DFT results

ZrSi3C2Ge2 in P3m1
functional: DFT (PBE)
density of electronic states g(E) within roughly 0.2 eV on either side of the Fermi level: 0.324 states/eV per atom

NaInB2C2 in P-3m1, at 1.5 GPa
functional: DFT-LDA
density of electronic states g(E) within roughly 0.2 eV on either side of the Fermi level: 0.235 states/eV per atom

B2 MgLa in Pm-3m
functional: DFT (PBE)
density of electronic states g(E) within roughly 0.2 eV on either side of the Fermi level: 1.015 states/eV per atom
Fermi-surface average of v_F: 3.733 10⁵ m/s

VWS3Se in P3m1
functional: PBE+D3(BJ)
density of electronic states g(E) within roughly 0.2 eV on either side of the Fermi level: 0.353 states/eV per atom
spin polarization near E_F: -43.65 %
highest spin moment of any atom: 0.696 μ_B
orientationally averaged unscreened plasma frequency: 1.649 eV
unscreened plasma energy in the basal plane: 1.855 eV
intraband plasma frequency ω_p (E ∥ c): 1.129 eV

ordered Ta0.5Nb0.5Si in R-3m, under 12 GPa
functional: optB88-vdW
density of electronic states g(E) within roughly 0.2 eV on either side of the Fermi level: 0.616 states/eV per atom
Fermi-surface average of v_F: 5.155 10⁵ m/s

TiMoSi4 in F222, +4.5% strain applied along the [001] axis
functional: DFT (PBE)
density of electronic states g(E) within roughly 0.2 eV on either side of the Fermi level: 0.387 states/eV per atom
strain energy E_s: 23.87 meV per atom
longitudinal stress in uniaxial tension (+) or compression (−): 11.68 GPa

TaWCo3Cu in R3m
functional: DFT-LDA
density of electronic states g(E) within roughly 0.2 eV on either side of the Fermi level: 1.319 states/eV per atom

CoNiAl2 in P4/mmm, +3% biaxial strain in the (001) plane, other dimensions held
functional: DFT-LDA
density of electronic states g(E) within roughly 0.2 eV on either side of the Fermi level: 0.655 states/eV per atom
Fermi-surface average of v_F: 3.518 10⁵ m/s
spin polarization near E_F: 5.46 %
highest spin moment of any atom: 0.244 μ_B

ReMoTe4 in P-6m2
functional: r2SCAN+rVV10
density of electronic states g(E) within roughly 0.2 eV on either side of the Fermi level: 0.316 states/eV per atom
spin polarization near E_F: 78.28 %
highest spin moment of any atom: 1.011 μ_B

Hf4NbN5 in R-3m
functional: r2SCAN meta-GGA
density of electronic states g(E) within roughly 0.2 eV on either side of the Fermi level: 0.311 states/eV per atom

ordered Na0.5Li0.5CoO2 in Pmm2, -2.4% strain along [001], no Poisson relaxation
functional: DFT (PBEsol)
remark: doubtful
density of electronic states g(E) within roughly 0.2 eV on either side of the Fermi level: 0.388 states/eV per atom

Zr2TiPdSi4 in Pm
functional: AM05
density of electronic states g(E) within roughly 0.2 eV on either side of the Fermi level: 0.407 states/eV per atom

NbIrCo2 in P4/mmm
functional: r2SCAN meta-GGA
density of electronic states g(E) within roughly 0.2 eV on either side of the Fermi level: 0.660 states/eV per atom
Fermi-surface average of v_F: 3.519 10⁵ m/s

Li6CO in P-6m2
functional: DFT (PBEsol)
density of electronic states g(E) within roughly 0.2 eV on either side of the Fermi level: 0.124 states/eV per atom

Re3Mn3In2C2 in P-4m2
functional: r2SCAN meta-GGA
remark: not the ground state
density of electronic states g(E) within roughly 0.2 eV on either side of the Fermi level: 0.607 states/eV per atom
spin polarization near E_F: -41.88 %
highest spin moment of any atom: 3.288 μ_B

LiAg2Bi in Fm-3m, cell parameters taken from LiAg2Sb
functional: DFT-LDA
remark: doubtful
density of electronic states g(E) within roughly 0.2 eV on either side of the Fermi level: 0.159 states/eV per atom